Calculated properties

## BCl3 on hydroxylated wz-ZnO(10-10) (3.0 terminal OH, 3.0 bridging OH, 3.0 H2O per nm²), coverage 0.75 per nm², reacted: split into BOHCl2 (with OH from the surface, unbound) and Cl (on Zn), 1 B-Cl bond opened
ωB97M-V//r²SCAN+rVV10 results
remark: not checked against measurements; other products may be lower
reaction energy for chemisorption from the gas, with reaction at the surface (negative = exothermic): -2.03 eV

## GeCl4 adsorbed on the hydrogen-terminated Si0.5Ge0.5(100) surface with a (2×1) dimer reconstruction and a single H on each dimer atom, coverage 0.82 per nm², reacted: split into GeCl3 (on Ge) and Cl (on Si), 1 Ge-Cl bond opened
r²SCAN+rVV10 results
remark: not checked against measurements; one random arrangement of the alloy; other products may be lower
reaction energy for chemisorption from the gas, with reaction at the surface (negative = exothermic): -0.97 eV

## AlEt3 adsorbed on amorphous InGaZnO4 with 6.9 OH per nm², coverage 0.86 per nm², reacted: split into AlC4H10 (on O) and C2H5 (on Ga), 1 Al-C bond opened
ωB97M-V//r²SCAN+rVV10 results
remark: not checked against measurements; one small patch, and a learned potential made the glass; counts from the monomer, though the vapour can be largely dimers; the surface is metastable, as it has a lower form; other products may be lower
reaction energy for chemisorption from the gas, with reaction at the surface (negative = exothermic): -2.78 eV

## SOCl2 adsorbed on hydroxylated monoclinic ZrO2(-111), with 4.5 bridging OH per nm², coverage 0.75 per nm², reacted: split into SO (on O and Zr), HCl (with H from the surface, on Zr) and Cl (on Zr), 2 S-Cl bonds opened
r²SCAN+rVV10 results
remark: not checked against measurements; other products may be lower
reaction energy for chemisorption from the gas, with reaction at the surface (negative = exothermic): -2.93 eV